Calculated properties

Fe7Pd2 (P-3m1)
functional: EAM (force field)
remark: without LO-TO splitting
highest optical phonon frequency at Γ: 270 cm^-1

Y₄In₃GaO₁₂ (P1̄)
functional: MACE-MPA-0 (machine-learned potential)
remark: without LO-TO splitting
highest optical phonon frequency at Γ: 609 cm^-1

Ir7GeSi6 (P4/mmm)
functional: SevenNet-0 (machine-learned potential)
remark: without LO-TO splitting
highest optical phonon frequency at Γ: 428 cm^-1

NaMgAsI₆ (P312)
functional: SevenNet-l3i5+D3(BJ) (machine-learned potential)
remark: without LO-TO splitting
highest optical phonon frequency at Γ: 212 cm^-1

Ag₂AlTlS₄ (I4̄)
functional: PET-OMat-S (machine-learned potential)
remark: without LO-TO splitting
highest optical phonon frequency at Γ: 401 cm^-1

Cu₃IrGa₈ (Pm3̄m)
functional: HSE06
remark: without LO-TO splitting
highest optical phonon frequency at Γ: 217 cm^-1

Al₃S₂ (R3̄m)
functional: LDA
remark: without LO-TO splitting
highest optical phonon frequency at Γ: 355 cm^-1

strontium zinc oxide (R3̄m)
functional: MACE-MPA-0 (machine-learned potential)
remark: without LO-TO splitting
highest optical phonon frequency at Γ: 726 cm^-1